Within r2SCAN+rVV10, monoclinic (P21/c) ZrO2 with La on 6.25% of the cation sites and Nb on 6.25% of the cation sites (stress-free, one quasi-random Zr28La2Nb2O64 cell) is found to have an effective number of nearest neighbors of O of 3.3 and a d_mean(O), bond length of 2.143 angstrom.

O vacancy decorated with 2 H atoms near the amorphous HfO2/amorphous InGaZn4O7 interface (within non-crystalline InGaZn4O7, 0.6 Å from interface no. 1) was studied in TASK (remark: one site in one model; a metastable level in HSE06; the glass itself may hold the carrier; the same calculation in HSE06 missed its lab check), where its E_t − E_v (+1/0), a-InGaZn4O7 equals 0.63 eV.

Within r2SCAN on r2SCAN+rVV10 geometries, a Cl atom (in BCl2; bonded to B, and to Si of the surface) of reacted BCl3 (split into BCl2 (on Co and Si) and Cl (on Co and Si)) on bare CoSi2(111), ending in a Si-Co-Si trilayer (coverage 0.91 per nm²) (remark: other products may be lower) is found to have a net Bader charge of the chlorine atom in the ground state of -0.68 e, a final-state Bader charge of Cl, including the core-hole charge of -0.07 e and a screening electrons gained by the adsorbate with the core hole (Bader count, which overstates charge transfer) of 0.61.

CH3NHCCH2* dissociation to CH2CNHCH2* + H* on the CoSi(100) surface exposing both Co and Si was studied in optB88-vdW//rev-vdW-DF2 (remark: the same calculation in rev-vdW-DF2 missed its lab check), where its E_a from the adsorbed reactant equals 1.04 eV.

Random vacancies on the Al sublattice of ruthenium aluminide (RuAl) (Pm-3m) (Al-site fraction 24%, overall site fraction 11.8/100, no phonons, direction-averaged) was studied in PBEsol + Kubo-Greenwood (remark: not checked against measurements; run without spin, though such a defect may be magnetic), where its residual electrical resistivity equals 75.5 uOhm cm and its ratio of residual resistivity ρ_0 to defect content equals 6.4 μΩ cm per % of sites.

Within B2GP-PLYP-D3(BJ)//ωB97X-D3(BJ), the gas-phase dissociation GeMe → Ge + CH3 (remark: not checked against measurements; an atom's spin-orbit lowering may be too small) is found to have a D_0 of 2.56 eV.

Within r2SCAN+rVV10, the reaction CF3COOH → O2CCF3* + H* on bare ruthenium(0001) (lateral cell area: 1.01 nm²) is found to have a Bader charge of the reacting Ru atom at the transition state of 0.21 e and a Bader charge of the reacting H atom at the transition state of 0.13 e.

An O atom (bonded to 2 Ga and 2 Zn at 1.94 to 2.08 Å) in non-crystalline InGaZnO4 (melt-quench model no. 6, without defects) was studied in HSE06 on r2SCAN geometries (remark: such values missed their lab check; a learned potential made the glass), where its ¹⁷O quadrupolar coupling constant C_Q equals -1.97 MHz.

Within r2SCAN, a Ga atom (bonded to 4 O; 3.75 Å from the defect) at an O vacancy holding one H (charge +1; as H on metal; the missing O was bonded to 2 In, 1 Ga and 1 Zn; nearest metals Ga at 1.7 Å, In at 2.1 Å, In at 2.6 Å, Zn at 2.6 Å and Ga at 3.7 Å) in In-Ga-Zn oxide (amorphous, 1:3:2 metal atomic ratio) (remark: such values missed their lab check; a learned potential made the glass) is found to have a gallium-71 quadrupolar coupling C_Q of -16.8 MHz and an asymmetry η_Q of the quadrupole coupling tensor of 0.54.

the first transition state in the aqueous cleavage of the Ge-Ge bond of Ge(OH)3-GeH3 (a cluster model of germanium) by water (3 further explicit waters, in pure water, associative path; at this point: Ge-O forms and 2 H transfers) was studied in ωB97M-V/SMD//B3LYP-D4, where its bond order (Wiberg) of the Ge–Ge linkage to the departing fragment equals 0.88, its IAO-derived charge of the germanium center equals 1.35 e, its leaving Ge atom charge (IAO) equals 0.21 e and its Ge-O WBO (bond being formed) equals 0.48.

Within r2SCAN+rVV10, a free-standing (111) film of 5 cation layers cut from cubic (fluorite, Fm-3m) CeO2 (with 1 NH3 taken up on each face per 51 Å² cell) (remark: not checked against measurements) is found to have an E_surf (mean of both faces, relative to the crystal and free NH3 at 0 K) of 0.83 J/m2, an energy relative to the bulk cubic (fluorite, Fm-3m) phase and free NH3 at 0 K of 263.6 meV per cation and a reaction energy per NH3 taken up by the bare film (negative if exothermic) of -0.724 eV.

Interstitial Cr (Cr_i) in HZO (HfZrO4) (Cmmm) was studied in r2SCAN with HSE06 band edges (remark: a lower state may be missing; a further charge may be stable; the carriers may be the host's own; a charge may not be stable), where its most positive thermodynamically stable charge state equals 5 e.